DFT results

NaCl-type caesium iodide, +3% biaxial strain in the (001) plane by PET-MAD-S 1.6 (machine-learned potential) => wavenumber of the lowest-lying optical phonon at the Brillouin zone centre (negative if imaginary) 49.20 cm^-1